Computed values

Q: What does optB88-vdW+SOC give for B20 chromium monogermanide (FM configuration)?
A: The net spin moment is 0.4 μB/atom.

Q: What does LDA (VWN) give for ReFe₂Al (space group F4̄3m) (keeping the MnFe₂Al lattice)?
A: The net spin moment is 0.7 μB/atom.

Q: What does GGA-PBEsol give for Sc10CoRu (space group P-1)?
A: The net spin moment is 0.0 μB/atom.

Task: estimate the HSE result for Ta₄TiNbFe₂ (space group P4/mmm).
Answer: net spin moment 0.1 μB/atom

Q: What does r2SCAN+rVV10 give for alpha-TiCl3 (space group R-3) (on the lattice of CrCl3)?
A: The net spin moment is 0.2 μB/atom.

Q: What does rMS-RPBEl give for Co₂Pt₇ (space group P3̄1m)?
A: The net spin moment is 0.6 μB/atom.

Task: estimate the r²SCAN result for Co₂₁NiPt₂ (space group Immm) (pressurized to 3 GPa).
Answer: net spin moment 1.7 μB/atom

Q: What does GGA-PBEsol give for Na₆CrFeSi₂C₂O₁₄ (space group Pm) (shear strain of +2.25% between the [010] and [100] directions) (remark: not the ground state)?
A: The net spin moment is 0.3 μB/atom.

Task: estimate the GGA-PBEsol result for Hf₃VN (space group Pm3̄m) (keeping the Hf₃TaN lattice).
Answer: net spin moment 0.0 μB/atom

Q: What does HSE12s give for V₂Ti₂O₇ (space group Fd3̄m) (keeping the Al₂Ti₂O₇ lattice)?
A: The net spin moment is 0.4 μB/atom.

Q: What does LDA (VWN) give for Heusler MnPd₂In ((001)-plane biaxial strain: +3%, cell clamped out of plane)?
A: The net spin moment is 1.1 μB/atom.

Task: estimate the optB86b-vdW result for Co7Pb (space group I4/mmm).
Answer: net spin moment 1.2 μB/atom